tantalum oxide TaO (space group R-3m) by r²SCAN → density of states within about 0.2 eV of the Fermi energy 0.404 states/eV per atom, mean carrier speed at the Fermi energy 8.166 10⁵ m/s
intermetallic MgLuAu2Zn2 (space group P-3m1) by revTPSS → computed band gap 0.00 eV
cobalt iron silicide Co2FeSi (space group Fm-3m) by AM05 (remark: without LO-TO splitting) → highest Γ-point phonon frequency 338 cm⁻¹
CdSnSb2 (space group I-42d) by HSE → formation energy -0.10 eV atom⁻¹